DFT results

hybrid DFT (HSE06) gives a Si dangling bond (backed by three O) with Sb in place of the Si near the interface of SiO2 on Si0.75Ge0.25(110) strained to Si (4.3 Å into the amorphous SiO2 from interface 2) (remark: one site in one model; shallow levels aren't counted) a stable charge across the gap of Si0.75Ge0.25 of 0.00 e.